formula, space group, theory, result
Cd3TeS2, "Fdd2, no. 43", r²SCAN+rVV10, bulk over shear modulus 3.59; longitudinal sound speed 3.78 km/s; transverse sound speed 1.70 km/s; mean sound speed 1.92 km/s; Debye temperature 188 K; minimum lattice thermal conductivity 0.43 W/(m K)
K7SrBi2B15O30, "R32, no. 155", DFT-r2SCAN, theoretical least direct gap with spin-orbit coupling 3.66 eV
CaYGa2, "P4/mmm, no. 123", DFT-r2SCAN, nearest neighbours (Y–Ga) 3.09 Å; nearest neighbours (Ca–Ga) 3.16 Å
PbN2S2, "P212121, no. 19", r²SCAN+rVV10, hole mass (along c) 1.7 m_e; hole mass (along b) 1.9 m_e; hole mass (along a) 2.9 m_e